At the r2SCAN+rVV10 level, the band of the antisymmetric C-H stretch of CH3 bonded to N (the lower in wavenumber of 2 such; 5 modes per cell) at the reacting site after the step O-SiMe3* + ZrCp(NMe2)3 → O-Zr(C5H5)(NMe2)2* + SiMe3(NMe2) (earlier: SiMe3(NMe2) binds at O-H and loses NMe2 as HNMe2) on OH-terminated α-cristobalite SiO2(101) with 4.9 single Si-OH groups per nm² (cell area 1.6 nm²) (remark: such values missed their lab check in r2SCAN+rVV10; the product may have lower forms) shows a harmonic band position averaged over modes with intensities as weights of 2993 1/cm, an anharmonicity-corrected wavenumber (Morse model) of 2859 1/cm and a harmonic wavenumber after deuteration (H → D) of 2217 1/cm.
According to DFT-PBEsol, the band of the skeletal bend at C bonded to two C and N (mixed with the skeletal bend at CH bonded to two C; skeletal bend at Hf bonded to N and six O; the 3rd highest in wavenumber of 3 such; one mode per cell) at the reacting site after the step OH* + aniline → NHPh* + H2O on hydroxylated (-111) surface of monoclinic HfO2 with 2.3 terminal OH/nm² and 2.3 bridging OH/nm² (cell area 1.3 nm²) (remark: such values missed their lab check in r2SCAN+rVV10; the product may have lower forms) has a vibrational frequency in the harmonic approximation of 475 1/cm.
According to r2SCAN+rVV10, the band of the C-H stretch of CH3 bonded to N (the highest in wavenumber of 3 such; 2 modes per cell) at the reacting site after the step N-H* + Hf(NMe2)4 → N-Hf(NMe2)3* + HNMe2 on amorphous Si3N4 with surface NH2 (4.3 nm⁻²) and NH (4.3 nm⁻²) (cell area 1.2 nm²) (remark: such values missed their lab check in r2SCAN+rVV10; one small patch, and a learned potential made the glass; the product may have lower forms) has a harmonic band position averaged over modes with intensities as weights of 3071 1/cm, an anharmonicity-corrected wavenumber (Morse model) of 2942 1/cm and a harmonic wavenumber after deuteration (H → D) of 2265 1/cm.
According to r2SCAN+rVV10, the band of the bend of SiH bonded to three Si (mixed with the bend of SiH bonded to Ge and two Si; 4 modes per cell) beside the reacting site before the step SiH2Cl2(g) → SiH2Cl* + Cl* (at two bonded surface atoms (bare Si and bare Ge)) on otherwise H-covered Si(110) (1.3 nm² cell) has a harmonic band position averaged over modes with intensities as weights of 625 1/cm and a harmonic wavenumber after deuteration (H → D) of 467 1/cm.